Formula	Symmetry	System	Theory	Remark	Result
TbTaO4	C2/c	Ta on Tb's site	r2SCAN with HSE06 band edges	further charges may be stable	0–0 transition energy for hole capture starting from charge state +1 3.95 eV; reorganisation energy λ for hole capture by a centre of charge +1 0.94 eV; ⟨ħω⟩ (h⁺ capture, initial q = +1) 72 meV; lower limit on the Huang–Rhys factor for hole capture by a center of charge +1 12.9; classical barrier ΔE<sub>b</sub> for non-radiative hole capture in the +1 charge state 2.43 eV; PL peak position for radiative hole capture by the +1 charge state 3.02 eV
TiRh<sub>4</sub>Zn<sub>2</sub>Al intermetallic	P4/mmm	(001) surface, half a layer of ZnAl termination above 2 Rh	r²SCAN	-	surface energy 2.5 J m-2
BaAs3	C2/m	(001) surface, ending in Ba over As	r2SCAN+rVV10	-	work function 2.2 eV
(001)-oriented CuIn<sub>2</sub>PSe<sub>2</sub> surface	I-4m2	half a layer of Cu termination above Se, from the bulk band edges	r2SCAN+rVV10	-	conduction band minimum below the vacuum level 4.8 eV
(01-1)-oriented SrCaCu(PO<sub>4</sub>)<sub>2</sub> surface	P-1	O termination above O and CuO<sub>2</sub>	r²SCAN	-	change in distance of the outermost O atoms from the slab midplane on relaxation -0.09 Å
lead molybdenum oxide Pb<sub>2</sub>MoO<sub>5</sub>	C2/m	(11-1) surface, Pb termination above O	r²SCAN	-	half the trace of the surface stress tensor (tensile positive) 0.2 N/m
potassium molybdenum bromide K<sub>3</sub>Mo<sub>2</sub>Br<sub>9</sub>	P6<sub>3</sub>/m	(0001) surface, K termination above 3 Br	r2SCAN+U+rVV10	-	change in distance of the outermost K atoms from the slab midplane on relaxation -0.67 Å
wurtzite AlN	P63mc	S on N's site next to Zr on Al's site	r²SCAN	-	lowest calculated energy vs. the NN pair (charge +2, separation 3.08 Å) -0.53 eV; lowest calculated energy vs. the NN pair (charge +2, separation 3.64 Å) -0.42 eV; lowest calculated energy vs. the NN pair (charge +2, separation 4.37 Å) -0.27 eV
(100)-oriented inverse perovskite Ba<sub>3</sub>SiO surface	-	2 Ba termination above Si, from the bulk band edges	HSE06	The ionisation energy lies outside the usual range, so it may be wrong	conduction band minimum below the vacuum level 1.1 eV
(110)-oriented spinel ZnSc<sub>2</sub>Se<sub>4</sub> surface	-	half a layer of ScSe<sub>2</sub> termination above ZnScSe<sub>2</sub>, from the bulk band edges	r²SCAN	-	conduction band minimum below the vacuum level 5.4 eV
strontium lanthanum rhodium oxide Sr<sub>3</sub>LaRhO<sub>6</sub>	R-3c	(10-11) surface, half a layer of Rh termination above O	r²SCAN	-	change in distance of the outermost Rh atoms from the slab midplane on relaxation -0.22 Å
BaIr	R-3m	-	r2SCAN+rVV10	-	ΔE<sub>f</sub> -0.2 eV atom⁻¹